First-principles data

- CaV$_4$O$_6$ [P2$_1$/m, monoclinic]: r2SCAN+U ρ$_{calc}$ 4.90 g/cm³, ΔE vs. competing phases 17 meV per atom
- BaV2O6 [C222]: DFT-r2SCAN ρ$_{calc}$ 3.92 g/cm³, ΔE vs. competing phases -14 meV per atom, atomization energy per atom 6.00 eV/atom
- beta-NaFeO2-type magnesium silicon nitride: DFT-r2SCAN ρ$_{calc}$ 3.16 g/cm³, ΔE vs. competing phases -216 meV per atom, atomization energy per atom 5.36 eV/atom; vs observed: density 3140 kg/m³ (ceramic, 300 K)
- Na3AlF6 [Immm]: DFT-r2SCAN ρ$_{calc}$ 2.84 g/cm³, ΔE vs. competing phases 68 meV per atom, atomization energy per atom 4.54 eV/atom; vs observed: Na3AlF6 (monoclinic, P21/c): density 2.9 g/cm³ (293 K)
- Ti$_4$CO$_5$ [C2/m, monoclinic]: DFT-r2SCAN ρ$_{calc}$ 4.34 g/cm³, ΔE vs. competing phases 51 meV per atom, atomization energy per atom 6.81 eV/atom, DOS at E$_F$ 0.39 per eV per atom
- Re$_2$Co$_3$Al [Cmmm, orthorhombic]: DFT-r2SCAN ρ$_{calc}$ 12.95 g/cm³, ΔE vs. competing phases 124 meV per atom, atomization energy per atom 5.47 eV/atom, DOS at E$_F$ 0.43 per eV per atom
- Cr3P [I-4]: DFT-r2SCAN ρ$_{calc}$ 6.01 g/cm³, ΔE vs. competing phases 49 meV per atom, atomization energy per atom 3.72 eV/atom, DOS at E$_F$ 0.24 per eV per atom; vs observed: density 6.2 g/cm³ (tetragonal)
- Sr$_3$Ni$_2$H$_9$ [I4/mmm, tetragonal]: DFT-r2SCAN ρ$_{calc}$ 4.36 g/cm³, ΔE vs. competing phases 34 meV per atom, atomization energy per atom 3.03 eV/atom, DOS at E$_F$ 0.07 per eV per atom
- VMnCoGa [P-43m, cubic]: DFT-r2SCAN ρ$_{calc}$ 7.92 g/cm³, ΔE vs. competing phases 53 meV per atom, atomization energy per atom 4.13 eV/atom, DOS at E$_F$ 0.52 per eV per atom
- alpha-silver antimony disulfide [C2/c, monoclinic]: r2SCAN+rVV10 ρ$_{calc}$ 5.25 g/cm³, ΔE vs. competing phases -4 meV per atom, atomization energy per atom 3.29 eV/atom; vs observed: density 5.25 g/cm³ (miargyrite)
- Ti$_8$O$_{13}$ [R-3, rhombohedral]: r2SCAN+U ρ$_{calc}$ 3.88 g/cm³, ΔE vs. competing phases 36 meV per atom
- Li2VSiO5 [P4/nmm]: r2SCAN+U ρ$_{calc}$ 3.21 g/cm³, ΔE vs. competing phases -5 meV per atom
- RbSrCl₃ [R-3, rhombohedral]: DFT-r2SCAN ρ$_{calc}$ 2.56 g/cm³, ΔE vs. competing phases 34 meV per atom, atomization energy per atom 3.87 eV/atom
- TiPtAl [P63/mmc]: DFT-r2SCAN ρ$_{calc}$ 9.76 g/cm³, ΔE vs. competing phases 9 meV per atom, atomization energy per atom 5.64 eV/atom, DOS at E$_F$ 0.48 per eV per atom
- Ca$_3$P$_4$ [Fdd2, orthorhombic]: r2SCAN+rVV10 ρ$_{calc}$ 2.62 g/cm³, ΔE vs. competing phases 20 meV per atom, atomization energy per atom 4.12 eV/atom
- CaAg$_2$SnS$_4$ [I-42m, tetragonal]: r2SCAN+rVV10 ρ$_{calc}$ 4.16 g/cm³, ΔE vs. competing phases 79 meV per atom, atomization energy per atom 3.82 eV/atom
- BaTiN₂ [P4/nmm, tetragonal]: DFT-r2SCAN ρ$_{calc}$ 5.55 g/cm³, ΔE vs. competing phases -117 meV per atom, atomization energy per atom 5.60 eV/atom
- CaFe$_5$As$_3$ [P2$_1$/m, monoclinic]: DFT-r2SCAN ρ$_{calc}$ 6.62 g/cm³, ΔE vs. competing phases 41 meV per atom, atomization energy per atom 4.10 eV/atom, DOS at E$_F$ 0.40 per eV per atom
- AlTe [Fm-3m]: vdW-DF-cx ρ$_{calc}$ 5.21 g/cm³, ΔE vs. competing phases 107 meV per atom, DOS at E$_F$ 0.41 per eV per atom
- Fe$_4$Ir [R-3m, rhombohedral]: DFT-r2SCAN ρ$_{calc}$ 11.03 g/cm³, ΔE vs. competing phases 5 meV per atom, atomization energy per atom 5.29 eV/atom, DOS at E$_F$ 0.36 per eV per atom
- Rb3MnO3 [P21/c]: r2SCAN+U ρ$_{calc}$ 4.19 g/cm³, ΔE vs. competing phases -48 meV per atom
- Na2Ti3O7-type lithium trititanate: DFT-r2SCAN ρ$_{calc}$ 3.43 g/cm³, ΔE vs. competing phases 20 meV per atom, atomization energy per atom 6.16 eV/atom
- CaLaC [R3m, rhombohedral]: DFT-r2SCAN ρ$_{calc}$ 3.75 g/cm³, ΔE vs. competing phases 92 meV per atom, atomization energy per atom 4.64 eV/atom, DOS at E$_F$ 0.40 per eV per atom
- TiMnH$_4$ [P4/mmm, tetragonal]: DFT-r2SCAN ρ$_{calc}$ 4.31 g/cm³, ΔE vs. competing phases 11 meV per atom, atomization energy per atom 3.16 eV/atom, DOS at E$_F$ 0.23 per eV per atom
- LiY2GaO [P4/mmm]: DFT-r2SCAN ρ$_{calc}$ 5.00 g/cm³, ΔE vs. competing phases -21 meV per atom, atomization energy per atom 4.73 eV/atom, DOS at E$_F$ 0.18 per eV per atom
- Ca$_4$YSe$_5$ [R-3m, rhombohedral]: DFT-r2SCAN ρ$_{calc}$ 4.20 g/cm³, ΔE vs. competing phases 6 meV per atom, atomization energy per atom 4.77 eV/atom, DOS at E$_F$ 0.14 per eV per atom
- Hf$_2$ReCo$_3$ [P6$_3$/mmc, hexagonal]: DFT-r2SCAN ρ$_{calc}$ 13.78 g/cm³, ΔE vs. competing phases 42 meV per atom, atomization energy per atom 6.03 eV/atom, DOS at E$_F$ 0.77 per eV per atom
- Hf2VC3 [Immm]: DFT-r2SCAN ρ$_{calc}$ 10.84 g/cm³, ΔE vs. competing phases 147 meV per atom, atomization energy per atom 7.49 eV/atom, DOS at E$_F$ 0.35 per eV per atom
- Ca3Cd [Pnma], no spin: DFT-r2SCAN ρ$_{calc}$ 2.64 g/cm³, atomization energy per atom 2.02 eV/atom, DOS at E$_F$ 0.955 per eV per atom
- MgTi$_4$Co$_5$ [P4/mmm, tetragonal]: DFT-r2SCAN ρ$_{calc}$ 6.30 g/cm³, ΔE vs. competing phases 11 meV per atom, atomization energy per atom 4.73 eV/atom, DOS at E$_F$ 0.45 per eV per atom
- ThMoSi$_2$ [Cmcm, orthorhombic]: DFT-r2SCAN ρ$_{calc}$ 8.32 g/cm³, ΔE vs. competing phases 67 meV per atom, atomization energy per atom 5.75 eV/atom, DOS at E$_F$ 0.65 per eV per atom
- ZnMnTi₂O₆ [R-3, rhombohedral]: r2SCAN+U ρ$_{calc}$ 4.88 g/cm³, ΔE vs. competing phases 7 meV per atom